Q: What does SevenNet-0 (machine-learned potential) give for InPbTe2 (indium lead telluride) [P4/mmm]?
A: The shear modulus (Hill average) is 18.93 GPa, the Young's modulus (Hill average) is 48.69 GPa, the elastic constant C11 is 60.88 GPa, the elastic constant C12 is 39.46 GPa, the elastic constant C13 is 12.53 GPa and the elastic constant C33 is 90.62 GPa.

Q: What does EAM (force field) give for FePt5 intermetallic [Cmmm]?
A: The shear modulus (Hill average) is 75.29 GPa, the Young's modulus (Hill average) is 207.4 GPa, the Poisson's ratio (Hill average) is 0.378, the longitudinal speed of sound in a polycrystal is 4.375 km/s, the transverse speed of sound in a polycrystal is 1.941 km/s and the elastic Debye temperature is 268.8 K.

Q: What does PET-OMAD-S (machine-learned potential) give for Hf3TaP4 [P3m1]?
A: The shear modulus (Hill average) is 81.03 GPa, the Young's modulus (Hill average) is 208.1 GPa, the elastic constant C11 is 221.5 GPa, the elastic constant C12 is 111.4 GPa, the elastic constant C13 is 133.3 GPa and the elastic constant C33 is 253.7 GPa.

Task: estimate the SevenNet-0 (machine-learned potential) result for Nb2Cr4Mo3 intermetallic [P-3m1].
Answer: shear modulus (Hill average) 18.30 GPa, Young's modulus (Hill average) 53.50 GPa, elastic constant C11 256.6 GPa, elastic constant C12 220.1 GPa, elastic constant C13 222.4 GPa and elastic constant C33 245.9 GPa